Computed values

compound  space group  theory  remark  mean phonon thermal conductivity κph at a temperature of 300 K [W/mK]  κL perpendicular to c at room temperature [W/mK]  c-axis lattice thermal conductivity at room temperature [W/mK]  lattice thermal conductivity (κxx + κyy + κzz)/3 at room temperature with one isotope per element [W/mK]
ordered In₀.₅Ga₀.₅P₀.₅Sb₀.₅  R3m  PBEsol  doubtful: two programs disagree under PBEsol; metallic, and in good metals electrons carry most of the heat; the lattice part leaves out scattering by electrons, so may be too high  6.479  6.828  5.782  6.513
Ag2InGaS4  I-42m  PET-OMat-S (machine-learned potential)  -  1.541  1.675  1.272  1.548